Task: estimate the r2SCAN+rVV10 result for a 6-atom aluminum cluster supported on β-Si₃N₄(101̄0) bearing 4.5 NH₂ and 4.5 NH per square nanometre (lowest form found, unreacted with the surface) (remark: this method missed its lab check).
Answer: energy per atom relative to the bulk metal 1.19 eV, E_b = (E_slab + n E_atom − E_cluster/slab)/n 2.55 eV, energy to split into supported clusters of 4 and 2 atoms 1.90 eV and energy to split into supported clusters of 3 and 3 atoms 1.72 eV

Task: estimate the DFT (PBEsol) result for a 4-atom Nb cluster on α-cristobalite SiO2(101) with 2.4 OSiMe3 and 2.4 OH per nm² (lowest form found, unreacted with the surface) (remark: the same calculation in r2SCAN+rVV10 missed its lab check; may include a change of the surface itself; an atom lies within the surface; rests on an intact structure that is metastable against reacting with the surface).
Answer: energy per atom relative to the bulk metal 3.25 eV